Simulation summary

When hafnium germanate (HfGeO4) (Pmmn, No. 59) is calculated with DFT (LDA) (remark: doubtful), the hole mass (harmonic mean over directions) is 3.312 m_e.

We ran DFT-PBEsol on AlGa5N6 (P3m1, No. 156) and found that its hole mass (harmonic mean over directions) is 0.532 m_e.

We ran DFT (LDA) on wurtzite gallium(III) phosphide (+0.8% axial strain in the [11-20] direction) and found that its hole mass (harmonic mean over directions) is 0.243 m_e, its energy relative to the unstrained cell is 0.581 meV/atom and its uniaxial stress, positive in tension is 1.176 GPa. Measurements on unstrained GaP (zincblende, F-43m) find a hole mass of 0.5 m_e (300 K).

We ran MS2 on 3R-gallium(II) selenide and found that its hole mass (harmonic mean over directions) is 0.274 m_e. As measured, GaSe (phase not stated) has a hole mass of 0.5 m_e (density-of-states, approximate value, p-type, Hall constant).

When B-tantala ((010) biaxial strain, ε_∥ = +2.25%, ε_⊥ = 0) is calculated with DFT-PBEsol, the hole mass (harmonic mean over directions) is 2.792 m_e, the energy relative to the unstrained cell is 11.43 meV/atom and the mean in-plane stress, positive in tension is 7.381 GPa.

When ordered WSe1.75S0.25 (Cm, No. 8) is calculated with DFT-PBEsol, the hole mass (harmonic mean over directions) is 0.786 m_e.

When SnCO4 (I-4, No. 82) is calculated with revPBE (remark: doubtful), the hole mass (harmonic mean over directions) is 3.443 m_e.

We ran PBE+D3(BJ) on GaAl3N4 (Pm) (-2% uniaxial strain along [100]) and found that its hole mass (harmonic mean over directions) is 0.644 m_e.

When barium aluminum niobate (Ba2AlNbO6) (Fm-3m, No. 225) is calculated with DFT-PBE, the hole mass (harmonic mean over directions) is 1.180 m_e, the shear modulus (Hill average) is 99.85 GPa, the Young's modulus (Hill average) is 247.6 GPa, the Poisson's ratio (Hill average) is 0.240 and the longitudinal speed of sound in a polycrystal is 6.842 km/s.

We ran mBJ on SnZn2SiO6 (R3, No. 146) ((0001) biaxial strain, ε_∥ = +2.4%, ε_⊥ = 0) (remark: doubtful) and found that its hole mass (harmonic mean over directions) is 3.617 m_e.

We ran PBEsol+U on cubic perovskite BTO (under uniaxial strain of +2% in the [001] direction, other dimensions fixed) (remark: doubtful) and found that its hole mass (harmonic mean over directions) is 1.087 m_e.

We ran DFT (LDA) on Na2K2H4SeS3 (Cm, No. 8) (+6.75% shear, axes [100] and [010]) and found that its hole mass (harmonic mean over directions) is 0.870 m_e.

We ran DFT-PBE on zinc-blende ZnS (F-43m, No. 216) (+2.4% biaxial strain parallel to (001)) and found that its hole mass (harmonic mean over directions) is 0.359 m_e, its energy relative to the unstrained cell is 5.716 meV/atom and its mean in-plane stress, positive in tension is 1.952 GPa. Experiment gives unstrained ZnS (zincblende, F-43m) a hole mass of 0.59 m_e (300 K).

We ran DFT-PBE on bismuth antimonate (BiSbO4) (Cmmm, No. 65) and found that its hole mass (harmonic mean over directions) is 0.708 m_e.

When Zn3PbSe2Te2 (Cm, No. 8) is calculated with GLLB-SC, the hole mass (harmonic mean over directions) is 0.574 m_e.

When CdHg2Zn2S5 (Imm2) is calculated with DFT-PBEsol, the hole mass (harmonic mean over directions) is 0.246 m_e.

When Ge3SiO8 (R-3) (+1.2% biaxial strain in the (0001) plane) is calculated with r²SCAN+D3(BJ), the hole mass (harmonic mean over directions) is 0.896 m_e.

When Au2SrSe4 (I41/a, No. 88) is calculated with DFT (LDA), the hole mass (harmonic mean over directions) is 1.082 m_e.

When GaInCu2O4 (P2/m, No. 10) is calculated with PBEsol+D3(BJ) (remark: doubtful), the hole mass (harmonic mean over directions) is 1.043 m_e.

When ordered In1.5Ga0.5O3 (R3, No. 146) is calculated with revPBE (remark: doubtful), the hole mass (harmonic mean over directions) is 1.696 m_e.

When calcite CaCO3 (R-3c) is calculated with DFT-PBE, the hole mass (harmonic mean over directions) is 2.626 m_e.

When alpha-Si3N4 (P31c) (-1% biaxial strain in the (0001) plane) is calculated with DFT-PBEsol, the hole mass (harmonic mean over directions) is 1.436 m_e.

We ran LDA (VWN) on zinc-blende silicon carbide and found that its hole mass (harmonic mean over directions) is 0.499 m_e. In the lab, it shows a hole mass of 0.45 m_e (3C).

We ran DFT-PBE on Ta2SnMgO8 (Amm2, No. 38) and found that its hole mass (harmonic mean over directions) is 1.519 m_e.

We ran DFT-PBE on AlGa2N3 (P3m1, No. 156) (-1.5% axial strain in the [11-20] direction) and found that its hole mass (harmonic mean over directions) is 0.497 m_e.

We ran DFT-r2SCAN on Ti2PbSrO6 (Imm2, No. 44) (+1.5% axial strain in the [001] direction) (remark: doubtful) and found that its hole mass (harmonic mean over directions) is 1.154 m_e.

We ran DFT-PBE on ZrHfPb2O6 (P4/mmm, No. 123) (remark: doubtful) and found that its hole mass (harmonic mean over directions) is 1.691 m_e.

We ran DFT-PBEsol on TlNaO (P63mc, No. 186) (+1% biaxial strain parallel to (0001)) and found that its hole mass (harmonic mean over directions) is 1.590 m_e, its energy relative to the unstrained cell is 0.866 meV/atom and its mean in-plane stress, positive in tension is 0.866 GPa.

When CuK2As (Cmcm, No. 63) (external pressure of 1.5 GPa) is calculated with optB88-vdW (remark: doubtful), the hole mass (harmonic mean over directions) is 2.404 m_e.

When SnCaO2 (P4mm, No. 99) is calculated with DFT (LDA), the hole mass (harmonic mean over directions) is 1.175 m_e.

We ran PBE+D3(BJ) on InAlGa6P8 (Pm, No. 6) (-0.8% axial strain in the [010] direction) and found that its hole mass (harmonic mean over directions) is 0.222 m_e.

When AlInO3 (R3c) is calculated with DFT-PBEsol, the hole mass (harmonic mean over directions) is 2.738 m_e.